PBEsol run on Ti4Nb3N7 (C2/m), neutral N vacancy (site 4 of 4), 42-atom cell finished: DOS near EF (about ±0.4 eV) = 0.404 states/eV per atom
PBEsol run on Hf4Zr3C2N5 (No. 107), O incorporated on the C sublattice (next to 6 Hf), O doping level: 10% finished: DOS near EF (about ±0.4 eV) = 0.279 states/eV per atom